Calculated properties

Formula, Symmetry, System, Method, Remark, Calculated band gap [eV], measured
rhombohedral Ti2Cr2CN3(11-20), R-3m, d_slab = 7.4 Å, TASK, -, 0.00, -
tetragonal Sr2Sc2Bi2S(100), I4/mmm, d_slab = 9.7 Å, HISS, -, 0.00, -
YZr5N6, C2/m, "(010) surface, 14.6 Å film", hybrid DFT (HSE06), -, 0.00, -
tetragonal MnO2(110), I4/m, d_slab = 20.6 Å, hybrid DFT (HSE06), not the ground state, 1.64, "bulk MnO2 (α, I4/m): band gap = 1.3 eV"
tetragonal Ag4Cu(100), P4/nmm, d_slab = 8.6 Å, hybrid DFT (HSE06), -, 0.00, -
orthorhombic HfScAs, Pmm2, -, hybrid DFT (HSE06), -, 0.00, -
tetragonal Mn2Co(001), I4_1/amd, d_slab = 10.4 Å, PBEsol+DMFT, not the ground state, 0.00, -
tetragonal Zr4WZn3(110), P4/mmm, d_slab = 11.8 Å, HSEsol, -, 0.00, -